Within BEEF-vdW, the Sr-Ga-Al compound Sr4Ga2Al in R-3m is found to have a V/N of 34.6 A^3/atom.